{"compound": "Sn2In2Au", "space_group": "Aea2", "system": "+1.5% biaxial strain in the (001) plane", "method": "PBEsol", "remark": "doubtful", "longest center-to-vertex distance in the In coordination polyhedron [Å]": 3.481}